Calculated properties

| formula | space group | functional | result |
|---|---|---|---|
| hexagonal WAl3B8 | P6/mmm | DFT-r2SCAN | ρ_calc 5.74 g/cm3; decomposition energy (negative if stable) 123 meV per atom; density of states at the Fermi level 0.27 per eV per atom |
| orthorhombic NaTh2S6 | Pmm2 | r²SCAN+rVV10 | ρ_calc 4.94 g/cm3; cohesive energy of the solid 5.33 eV per atom; density of states at the Fermi level 0.059 per eV per atom |
| rhombohedral Cs3Tl3As2 | R-3m | r²SCAN+rVV10 | ρ_calc 6.56 g/cm3; decomposition energy (negative if stable) 220 meV per atom; cohesive energy of the solid 2.11 eV per atom; density of states at the Fermi level 0.70 per eV per atom |
| SrBi3 | Pm-3n | DFT-PBE | ρ_calc 8.81 g/cm3; decomposition energy (negative if stable) 180 meV per atom; cohesive energy of the solid 2.57 eV per atom; density of states at the Fermi level 0.63 per eV per atom |
| tetragonal (PCl4)(TeCl5) | P4/n | r²SCAN+D4 | ρ_calc 2.47 g/cm3; decomposition energy (negative if stable) 17 meV per atom |
| cubic Mg3HfPd4 | Im-3m | DFT-PBEsol | ρ_calc 8.68 g/cm3; density of states at the Fermi level 0.71 per eV per atom |
| multilayer Ti2CO2 MXene | - | r²SCAN+rVV10 | ρ_calc 4.30 g/cm3; cohesive energy of the solid 6.94 eV per atom |
| NiAs-type RhTe | - | DFT-r2SCAN | ρ_calc 9.58 g/cm3; decomposition energy (negative if stable) 54 meV per atom; cohesive energy of the solid 4.20 eV per atom; density of states at the Fermi level 0.58 per eV per atom |